Simulation summary

La2Rh2Te in P63/mmc, #194
functional: r2SCAN
energy of formation: -1.17 eV/atom

Mg2NbN3 in C2/c
functional: HSE06
energy of formation: -1.10 eV/atom

Li2EuPb in Fm-3m, #225
functional: r2SCAN
energy of formation: -0.51 eV/atom

Co2Ni2P in P4/nmm, #129
functional: r2SCAN
energy of formation: -0.17 eV/atom